Computed values

DFT-PBE gives AuLa (Cmcm, No. 63) a cell volume per atom of 27.5 A^3/atom.
DFT-r2SCAN gives dilead molybdate (C2/m, No. 12) (-2% uniaxial strain along [010]) a calculated lowest direct bandgap of 3.269 eV.
MACE-MPA-0 (machine-learned potential) gives Ge₃ZrPtS₇ (I4mm, No. 107) a cell volume per atom of 23.4 A^3/atom.
DFT-PBE gives MgBaSe₂ (R3̄m, No. 166) (at 6 GPa) a cell volume per atom of 25.5 A^3/atom.
RPBE predicts that AgMo₃ (P2/m, No. 10) (+1.5% uniaxial strain along [100]) has a density of states within about 0.2 eV of the Fermi energy of 0.778 states/eV per atom, a strain-induced change in total energy of 1.484 meV/atom and a uniaxial stress (tension positive) of 1.795 GPa.
MACE-MPA-0+D3(BJ) (machine-learned potential) gives BaSiN₂ (P3m1, No. 156) an E_form of -0.35 eV atom⁻¹.
DFT-PBEsol gives titanium orthosilicate (F4̄3m, No. 216) an E_form of -2.87 eV atom⁻¹.
PBE+D3(BJ) predicts that MoW₂S₅Se (Cm, No. 8) (-2% uniaxial strain along [010]) (remark: doubtful) has a conduction-band effective mass of 0.53 m_e.
Experimentally, HfO2 (phase not stated) has a smallest direct gap of 5.9 eV. mBJ gives cubic hafnium oxide (Fm3̄m, No. 225) a calculated lowest direct bandgap of 5.849 eV.
PET-MAD-S 1.6 (machine-learned potential) predicts that ZnNb (P4/mmm, No. 123) has a cell volume per atom of 15.8 A^3/atom.
rigid-ion Morse (force field) predicts that SnZrSi₂O₈ (Pm, No. 6) has a cell volume per atom of 17.1 A^3/atom.
DFT-PBE gives Mn₁₅Cr₈B₆ (Fm3̄m, No. 225) an E_form of -0.16 eV atom⁻¹.